formula; case; method; remark; energy of the segregated solute minus that of the solute on a substitutional site in bulk Mo [eV]
Mg at the [11̄0] Σ11 (332) symmetric tilt grain boundary in bcc Mo; Mo-site substitution at the site of greatest compression, GB area per solute 0.93 nm²; DFT (r2SCAN); this method missed its lab check; 0.36